Q: What does r2SCAN+rVV10 give for a surface O atom (bonded to 2 Si, and to Hf of the adsorbate; 0.8 Å below the adsorbate-free surface's top heavy atom) beside intact adsorbed Hf(OMe)4 on dried amorphous SiO2 surface with strained, exposed Si and a free OH density of 1.4 nm⁻² (coverage 0.69 per nm²) (remark: one small patch, and a learned potential made the glass; the surface is metastable, as it has a lower form; at best metastable, as a reacted form is lower)?
A: The shortest bond length O-Si is 1.67 Å, the longest bond length O-Si is 1.88 Å and the bond length O-Hf (to the adsorbate) is 2.07 Å.